Rb2PtH6 [#225], using the Cs2PtH6 cell parameters | PBEsol | mean nearest-neighbour (NN) spacing 1.989 Å | average Rb-site bond length (12 nearest neighbors) 3.177 Å
ordered W0.75Mo0.25O3 [#75], uniaxial ε_[001] = +2%, ε⊥ = 0 | PBEsol | mean nearest-neighbour (NN) spacing 1.823 Å | shortest center-to-vertex distance in the O coordination polyhedron 1.727 Å | maximum first-shell O–neighbour separation r_max 1.903 Å
TiSe2O6 [#14], +1.6% biaxial (001) strain at constant perpendicular cell length | PBEsol | mean nearest-neighbour (NN) spacing 1.744 Å | shortest center-to-vertex distance in the O coordination polyhedron 1.713 Å | maximum first-shell O–neighbour separation r_max 1.940 Å
potassium tetrafluorocuprate(II) (K2CuF4) [#12], using the K2AgF4 cell parameters | PBE | mean nearest-neighbour (NN) spacing 2.262 Å | average Cu-site bond length (2 nearest neighbors) 1.884 Å
kyawthuite (bismuth antimonate), [010]–[001] shear strain: +2.4% | PBEsol | mean nearest-neighbour (NN) spacing 2.022 Å | shortest center-to-vertex distance in the O coordination polyhedron 1.965 Å | maximum first-shell O–neighbour separation r_max 2.317 Å
ordered Ga0.6Al0.4P [#8], uniaxial ε_[100] = -3%, ε⊥ = 0 | LDA | mean nearest-neighbour (NN) spacing 2.307 Å | shortest center-to-vertex distance in the P coordination polyhedron 2.301 Å | maximum first-shell P–neighbour separation r_max 2.333 Å
ordered Sn0.1Si0.4Ge0.5 [#8], uniaxial ε_[001] = -3%, ε⊥ = 0 | r2SCAN | mean nearest-neighbour (NN) spacing 2.382 Å | shortest center-to-vertex distance in the Si coordination polyhedron 2.345 Å | maximum first-shell Si–neighbour separation r_max 2.409 Å
ordered Cd0.2Zn0.8S0.8Te0.1Se0.1 [#6], uniaxial ε_[100] = +1.5%, ε⊥ = 0 | PBEsol | mean nearest-neighbour (NN) spacing 2.367 Å | shortest center-to-vertex distance in the S coordination polyhedron 2.306 Å | maximum first-shell S–neighbour separation r_max 2.530 Å
ScSn3Si4 [#221], using the ScSn3As4 cell parameters | PBE | mean nearest-neighbour (NN) spacing 2.872 Å | average Si-site bond length (6 nearest neighbors) 2.872 Å
ScAsSe2Te [#160], using the ScSbSe2Te cell parameters | PBE+D3(BJ) | mean nearest-neighbour (NN) spacing 2.764 Å | average As-site bond length (6 nearest neighbors) 2.798 Å
sodium lanthanum titanate (NaLaTi2O6) [#225], using the NaLaHf2O6 cell parameters | r2SCAN | mean nearest-neighbour (NN) spacing 2.207 Å | average Ti-site bond length (6 nearest neighbors) 2.038 Å
ScCu2GaO4 [#12], using the ScCu2InO4 cell parameters | PBEsol | mean nearest-neighbour (NN) spacing 1.925 Å | average Ga-site bond length (6 nearest neighbors) 2.088 Å
CdI2-type hafnium(IV) sulfide, [1-100]–[0001] shear strain: +3.38% | PBE+D3(BJ) | mean nearest-neighbour (NN) spacing 2.535 Å | shortest center-to-vertex distance in the S coordination polyhedron 2.535 Å | maximum first-shell S–neighbour separation r_max 2.537 Å
SnGe2O6 [C2], +2% biaxial strain in the (010) plane | PBEsol (remark: doubtful) | mean nearest-neighbour (NN) spacing 1.790 Å | shortest center-to-vertex distance in the O coordination polyhedron 1.762 Å
ZrVAl6 [P4/mmm], +0.75% shear strain between [110] and [001] | PBEsol | mean nearest-neighbour (NN) spacing 2.746 Å | shortest center-to-vertex distance in the Zr coordination polyhedron 2.845 Å | maximum first-shell Zr–neighbour separation r_max 2.903 Å
TiMoN2 [#194], using the WMoN2 cell parameters | LDA | mean nearest-neighbour (NN) spacing 2.149 Å | average Ti-site bond length (6 nearest neighbors) 2.185 Å